Calculated properties

Compound; Case; Theory; Remark; Spread (1σ) across sites of the vertical defect level above E_v for charge -2 to -3 [eV]
amorphous In2O3; In vacancy; HSE06; "this method missed its lab check; a learned potential made the glass; often inside a band"; 0.21